Computed values

Compound; Space group; Method; Remark; Thermal expansion coefficient along the c axis at 300 K [10⁻⁶/K]; observed
CoSe; No. 194; PBEsol; doubtful: two programs disagree under PBEsol; 6.980; -
ZrTe; No. 129; PBEsol; doubtful; 15.73; -
Te; No. 152; r2SCAN; doubtful: two programs disagree under PBEsol; -8.150; linear thermal expansion coefficient -1.6 10⁻⁶/K (trigonal, single crystal, along c, 293 to 373 K)
CaAg₂Te₂; No. 164; r2SCAN; doubtful: two programs disagree under PBEsol; 3.029; -